| Compound | Space group | Case | Theory | Remark | Result | observed |
|---|---|---|---|---|---|---|
| beta-caesium chloride | - | (0 0 1) surface plane, slab thickness = 3.4 Å | HSE06@PBE | - | CBM depth below vacuum 1.05 eV | - |
| Al2PAs | R3m | neutral P-on-Al antisite (next to 1 As and 3 P), 28-atom cell, from the pure elements | PBEsol | - | defect formation energy 2.81 eV | - |
| triclinic Cd4Hg2S5Te | P1, no. 1 | neutral Cd vacancy (site 1 of 4), 24-atom simulation cell | PBE | - | computed largest energy gap near the Fermi level 0.531 eV; computed energy gap between occupied and unoccupied states 0.000 eV | - |
| monoclinic lanthanum orthotantalate | P2/c, no. 13 | (0 1 0) surface plane, slab thickness = 17.0 Å | r2SCAN+rVV10 | - | surface energy σ 0.90 J/m2 | - |
| BaSr3Hg2Bi4 | Cm | - | PBEsol | - | density of states N(E) averaged over approximately E_F ± 0.4 eV 0.244 states/eV per atom; mixing energy relative to Ba2HgBi2 and Sr2HgBi2 in the Ibam structure 5.922 meV atom⁻¹ | - |
| monoclinic GeSi5N8 | Pm, no. 6 | neutral N vacancy (site 8 of 8), 28-atom simulation cell | r²SCAN | - | avg. 1NN radial relaxation around the defect (+ outward, − inward) -0.030 angstrom; maximum host-atom displacement Δr_max 0.041 angstrom | - |
| monoclinic Sb4SSe2Te3 | Cm, no. 8 | 2D slab, thickness of 2 layers | PET-OMat-S+D3(BJ) (machine-learned potential) | - | cleaving energy 0.43 J/m2 | - |
| trigonal vanadium(IV) sulfide | P-3m1, no. 164 | 2D slab, thickness of 2 layers | PBE+D3(BJ) | - | average nearest-neighbour interatomic distance 2.332 angstrom; thickness d from the bottommost to the topmost atom 8.582 angstrom; average interlayer spacing 5.622 angstrom | - |
| monoclinic TiSn3S4Te2Se2 | C2/m, no. 12 | - | LDA | doubtful: it includes the strain energy of another functional's geometry | formation energy -0.52 eV atom⁻¹ | - |
| InGaSe2 | Cm | - | PBE+D3(BJ) | - | average volume per atom 26.7 Å3/atom | - |
| tetragonal NaAlSi | P4/nmm, no. 129 | - | r²SCAN | doubtful: it includes the strain energy of another functional's geometry | formation energy -0.15 eV atom⁻¹ | - |
| monoclinic K6Cl5Br | P2/m, no. 10 | - | MACE-MPA-0 (machine-learned potential) | - | average volume per atom 33.5 Å3/atom | - |
| rhombohedral Mo4Se7S | R3m, no. 160 | - | MACE-MPA-0+D3(BJ) (machine-learned potential) | - | formation energy -0.74 eV atom⁻¹ | - |
| rhombohedral W6Cr7 | R-3m, no. 166 | - | PET-OMat-S (machine-learned potential) | - | lowest zone-center optical phonon frequency (negative if imaginary) 62.81 cm-1 | - |
| cinnabar-type mercuric selenide | P3_121, no. 152 | (10-10) surface plane, slab thickness = 13.5 Å | r²SCAN | - | CBM depth below vacuum 4.68 eV | - |
| orthorhombic tantalum(V) oxide | Pmmn, no. 59 | - | PBEsol | - | formation energy -2.90 eV atom⁻¹ | Ta2O5 (phase not stated): formation enthalpy = -489 kcal/mol (298 K) |
| cubic CsRbSnCl6 | F-43m, no. 216 | - | PET-MAD-S 1.6+D3(BJ) (machine-learned potential) | - | average volume per atom 29.3 Å3/atom | - |
| monoclinic ScIn2Ga3N6 | Cm, no. 8 | - | SCAN | - | hole conductivity effective mass (directional harmonic mean) 0.497 m0 | - |
| δ′-dititanium nitride | - | (1 1 0) surface plane, slab thickness = 4.4 Å | PBEsol | - | density of states N(E) averaged over approximately E_F ± 0.2 eV 1.247 states/eV per atom | - |
| monoclinic iron thiophosphate | C2/m, no. 12 | 2D slab, thickness of 2 layers | PBE | - | maximum spin magnetic moment on a single atom 3.208 Bohr magnetons | - |
| orthorhombic PtCu5 | Cmmm, no. 65 | - | r²SCAN | - | density of states N(E) averaged over approximately E_F ± 0.4 eV 0.318 states/eV per atom | - |
| ceria (cerium(IV) oxide) | Fm-3m, no. 225 | (1 1 1) surface plane, slab thickness = 6.3 Å | MACE-MPA-0 (machine-learned potential) | - | surface energy σ 0.56 J/m2 | CeO2 (Fm-3m): mean surface energy = 0.86 J/m² (surface enthalpy, hydrated surface, averaged over facets, calorimetry on nanoparticles) |
| trigonal GaAl2BSb4 | P3m1, no. 156 | - | PBEsol | - | cell length a 4.168 angstrom; lattice constant c 13.94 angstrom | - |
| tetragonal Zr2Hf2C3N | I4/mmm, no. 139 | - | PET-OMAD-S (machine-learned potential) | - | shear modulus (VRH average) 161.2 GPa; VRH Young's modulus 391.3 GPa; maximum zone-centre vibrational frequency of the computational cell 610.4 cm-1; mixing energy relative to ZrHfN2 and ZrHfC2 in the P4/mmm structure -59.84 meV atom⁻¹ | - |
| Pt4GeSi3 | Pm | - | PBE | - | cell length a 5.710 angstrom; unit-cell parameter b 3.659 angstrom; lattice constant c 6.032 angstrom; angle β between the conventional lattice vectors a and c 90.20 degrees | - |
| VC | P-6m2 | (11-20) surface, 8.4 Å film | r²SCAN | - | magnetization M 0.27 μB/atom | - |
| cubic MgLu2Ga | Fm-3m, no. 225 | - | SevenNet-0 (machine-learned potential) | - | average volume per atom 23.2 Å3/atom | - |
| rhombohedral Cs4PBr | R-3m, no. 166 | (11-20) surface plane, slab thickness = 9.4 Å | r²SCAN | - | computed smallest direct gap 0.308 eV | - |
| 2H-tungsten telluride | - | 2D slab, thickness of 4 layers | rVV10 | doubtful | conduction-band effective mass 0.47 m0 | - |
| NbAs2 | I4/mmm | neutral Nb vacancy, 27-atom cell | PBE | - | density of states N(E) averaged over approximately E_F ± 0.4 eV 0.440 states/eV per atom | - |
| thiogallate-type cadmium aluminum selenide | - | neutral Cd interstitial, vs. pure elements, 35 atoms/cell | PET-OMat-S (machine-learned potential) | - | defect formation energy 1.81 eV | - |
| cubic boron monoarsenide | F-43m, no. 216 | (1 1 0) surface plane, slab thickness = 20.4 Å | PBE+rVV10L | - | CBM depth below vacuum 4.82 eV | - |